First-principles data

crystal, symmetry, functional, result
Pd2CuZn, P4/mmm, DFT-r2SCAN, avg. Bader charge (Pd) -0.36 e; avg. Bader charge (Cu) 0.21 e; avg. Bader charge (Zn) 0.51 e
La₁₂Ni₆Al, "Im3̄, #204", DFT-r2SCAN, avg. Bader charge (La) 0.87 e; avg. Bader charge (Ni) -1.36 e; avg. Bader charge (Al) -1.77 e
CsRbTl₂I₈, "I4̄, #82", r2SCAN+rVV10, avg. Bader charge (Cs) 0.82 e; avg. Bader charge (Rb) 0.84 e; avg. Bader charge (Tl) 0.82 e; avg. Bader charge (I) -0.41 e
Zr2NiSiP, P63/mmc, DFT-r2SCAN, avg. Bader charge (Zr) 1.70 e; avg. Bader charge (Ni) -1.07 e; avg. Bader charge (Si) -0.60 e; avg. Bader charge (P) -1.74 e
Hf₃NiBe₂Al₃, "P6̄2m, #189", DFT-r2SCAN, avg. Bader charge (Hf) 1.26 e; avg. Bader charge (Ni) -3.10 e; avg. Bader charge (Be) -0.15 e; avg. Bader charge (Al) -0.13 e
IrVO5, C2/c, DFT-r2SCAN, avg. Bader charge (Ir) 2.26 e; avg. Bader charge (V) 2.27 e; avg. Bader charge (O) -0.91 e
La₂Pt₂O₇, "Fd3̄m, #227", DFT-r2SCAN, avg. Bader charge (La) 2.17 e; avg. Bader charge (Pt) 1.61 e; avg. Bader charge (O) -1.08 e
TaCo3Ga2, P-3m1, DFT-r2SCAN, avg. Bader charge (Ta) 1.14 e; avg. Bader charge (Co) -0.51 e; avg. Bader charge (Ga) 0.20 e
V3Ir2Pt3, Immm, DFT-r2SCAN, avg. Bader charge (V) 1.27 e; avg. Bader charge (Ir) -0.54 e; avg. Bader charge (Pt) -0.91 e
Hf₂TaRh, "P4/mmm, #123", DFT-r2SCAN, avg. Bader charge (Hf) 1.18 e; avg. Bader charge (Ta) -0.75 e; avg. Bader charge (Rh) -1.60 e
Ra₂Ca₂Bi₂S, "I4/mmm, #139", r2SCAN+rVV10, avg. Bader charge (Ra) 1.32 e; avg. Bader charge (Ca) 1.42 e; avg. Bader charge (Bi) -1.95 e; avg. Bader charge (S) -1.57 e
FeNi₃, "I4/mmm, #139", DFT-r2SCAN, avg. Bader charge (Fe) 0.50 e; avg. Bader charge (Ni) -0.17 e
BaReN₃, "C2/c, #15", DFT-r2SCAN, avg. Bader charge (Ba) 1.58 e; avg. Bader charge (Re) 2.28 e; avg. Bader charge (N) -1.28 e
Cs₃Sn₂I₉, "P3̄m1, #164", r2SCAN+rVV10, avg. Bader charge (Cs) 0.85 e; avg. Bader charge (Sn) 1.10 e; avg. Bader charge (I) -0.53 e
K3ScCr2Se6, C2/m, DFT-r2SCAN, avg. Bader charge (K) 0.78 e; avg. Bader charge (Sc) 1.82 e; avg. Bader charge (Cr) 1.30 e; avg. Bader charge (Se) -1.13 e
ZnScTe, R-3m, r2SCAN+rVV10, avg. Bader charge (Zn) -0.60 e; avg. Bader charge (Sc) 1.59 e; avg. Bader charge (Te) -0.99 e
Ce₂Si₇, "Cmmm, #65", DFT-r2SCAN, avg. Bader charge (Ce) 1.35 e; avg. Bader charge (Si) -0.39 e
Gd7Pt3, P63mc, DFT-r2SCAN, avg. Bader charge (Gd) 1.04 e; avg. Bader charge (Pt) -2.43 e
ZrRh₂Zn, "P4/mmm, #123", DFT-r2SCAN, avg. Bader charge (Zr) 1.69 e; avg. Bader charge (Rh) -0.94 e; avg. Bader charge (Zn) 0.20 e
LaYMg₂, "Fm3̄m, #225", DFT-r2SCAN, avg. Bader charge (La) 0.61 e; avg. Bader charge (Y) 0.98 e; avg. Bader charge (Mg) -0.80 e
Ba₂Pt₆GaSn, "C2/m, #12", DFT-r2SCAN, avg. Bader charge (Ba) 1.39 e; avg. Bader charge (Pt) -0.69 e; avg. Bader charge (Ga) 0.64 e; avg. Bader charge (Sn) 0.73 e
Cs₃Rb₃MgF₈, "R3̄m, #166", DFT-r2SCAN, avg. Bader charge (Cs) 0.90 e; avg. Bader charge (Rb) 0.89 e; avg. Bader charge (Mg) 1.80 e; avg. Bader charge (F) -0.89 e
Sr₃In₄Pb, "Cmcm, #63", DFT-r2SCAN, avg. Bader charge (Sr) 1.34 e; avg. Bader charge (In) -0.63 e; avg. Bader charge (Pb) -1.48 e
NaPbMnBr5, C2/c, r2SCAN+U+rVV10, avg. Bader charge (Na) 0.90 e; avg. Bader charge (Pb) 1.22 e; avg. Bader charge (Mn) 1.31 e; avg. Bader charge (Br) -0.69 e
C₁₄H₁₁FN₂O₃, "Cc, #9", r2SCAN+rVV10, avg. Bader charge (C) 0.27 e; avg. Bader charge (H) 0.13 e; avg. Bader charge (O) -1.18 e; avg. Bader charge (N) -0.53 e; avg. Bader charge (F) -0.69 e
Pd₆Pt₂Ge, "P1̄, #2", DFT-r2SCAN, avg. Bader charge (Pd) -0.02 e; avg. Bader charge (Pt) -0.26 e; avg. Bader charge (Ge) 0.64 e
Mg₇Ir₂Au₂, "P1̄, #2", DFT-r2SCAN, avg. Bader charge (Mg) 1.54 e; avg. Bader charge (Ir) -3.07 e; avg. Bader charge (Au) -2.32 e
Tl₂CeSb₂S₆, "C2/m, #12", r2SCAN+rVV10, avg. Bader charge (Tl) 0.63 e; avg. Bader charge (Ce) 1.93 e; avg. Bader charge (Sb) 1.31 e; avg. Bader charge (S) -0.97 e
La8P3OS4, R-3m, r2SCAN+rVV10, avg. Bader charge (La) 1.62 e; avg. Bader charge (P) -1.84 e; avg. Bader charge (O) -1.48 e; avg. Bader charge (S) -1.49 e
Cr₂GaC, "R3̄m, #166", DFT-r2SCAN, avg. Bader charge (Cr) 1.03 e; avg. Bader charge (Ga) -0.47 e; avg. Bader charge (C) -1.59 e
Ba₂Sr₆Cu₅Co₃O₂₄, "P2, #3", r2SCAN+U, avg. Bader charge (Ba) 1.58 e; avg. Bader charge (Sr) 1.64 e; avg. Bader charge (Cu) 1.42 e; avg. Bader charge (Co) 1.78 e; avg. Bader charge (O) -1.06 e
Cs₂LiCl₃, "C2/c, #15", r2SCAN+rVV10, avg. Bader charge (Cs) 0.86 e; avg. Bader charge (Li) 0.90 e; avg. Bader charge (Cl) -0.87 e